r²SCAN-D4//ωB97X-D3(BJ) run on gas-phase dissociative ionization e⁻ + AlMe2(OEt) → AlMe2 + OEt⁺ (rearranged) + 2 e⁻ (remark: not checked against measurements) finished: thermochemical threshold energy at 0 K = 11.13 eV